DFT results

r2SCAN on HSE06 geometries run on 4H-silicon carbide, Cu at the Si position, 4H polytype, charge -1, spin 1, on the hexagonal site of Si, about C3v symmetry, nucleus: C with 3 Si at 1.82 Å and 1 Cu at 2.00 Å, 2.0 Å from the atom with the most spin (remark: not fully relaxed; in a test radical the isotropic part was over 25% off the all-electron value) finished: isotropic HFCC for ¹³C = -0.99 MHz, dipolar part of the ¹³C hyperfine interaction, (A∥ − A_iso)/2 = -0.51 MHz